Simulation summary

Sr2Ru7B8 (P4_2/m, No. 84) by DFT (r2SCAN) → ρλ product along the least favorable axis 41.4 ×10⁻¹⁶ Ω m²
V6ZnAl5 (Immm, No. 71) by DFT (r2SCAN) → ħω_p 2.57 eV, rms band velocity at the Fermi level 3.71 ×10⁵ m/s, bulk resistivity × electron mean free path 31.5 ×10⁻¹⁶ Ω m², smallest principal plasma frequency 2.17 eV, maximum Drude plasma frequency 3.21 eV, resistivity scaling figure of merit ρλ for the best axis 22.0 ×10⁻¹⁶ Ω m²
Sc8As3NS3 (R-3m, No. 166) by DFT (r2SCAN) → real part ε1 of the complex permittivity for 633 nm light 4.4, Im(ε) at 633 nm 6.6
TaNbGe (Pnma, No. 62) by DFT (r2SCAN) → imaginary part of the interband dielectric function at 3 eV 16, imaginary part of the interband dielectric function at 5 eV 11